Computed values

MS1 predicts that Pb(Ti) (site 3 of 3) in Ti5Zr2N7 [R-3m] (20% Pb doping) has an electronic DOS in a window of about ±0.4 eV centered on the Fermi energy of 0.273 states/eV per atom.
DFT (PBEsol) gives Si8CGe7 [Cm] an electronic DOS in a window of about ±0.4 eV centered on the Fermi energy of 0.094 states/eV per atom.
r2SCAN meta-GGA gives V(O)⁰ (next to 1 In and 2 Sc) in InIrSc2O8 [Cmmm] (supercell size: 24 atoms) an electronic DOS in a window of about ±0.4 eV centered on the Fermi energy of 0.446 states/eV per atom.
DFT (PBEsol) predicts that CaLaCd2 [Fm-3m] has an electronic DOS in a window of about ±0.4 eV centered on the Fermi energy of 0.700 states/eV per atom.
DFT-LDA predicts that In(Au) (next to 6 Au and 6 Pd) in Au7Pd2 [P-31m] (1 out of 21) (remark: doubtful) has an electronic DOS in a window of about ±0.4 eV centered on the Fermi energy of 0.342 states/eV per atom.
HISS predicts that Hf(Te)⁰ (site 3 of 3) in HfSeTe [Cm] (supercell size: 27 atoms) has an electronic DOS in a window of about ±0.4 eV centered on the Fermi energy of 0.337 states/eV per atom.
r2SCAN meta-GGA predicts that V(Al)⁰ (next to 12 Al) in Al7Ti [Fm-3m] (supercell size: 32 atoms) has an electronic DOS in a window of about ±0.4 eV centered on the Fermi energy of 0.556 states/eV per atom.
DFT-LDA predicts that YScAlIn3Te6 [C2] has an electronic DOS in a window of about ±0.4 eV centered on the Fermi energy of 0.252 states/eV per atom and an alloy formation enthalpy from the C2/m parent compounds YSc2In3Te6 and YAl2In3Te6 of 7.369 meV/atom.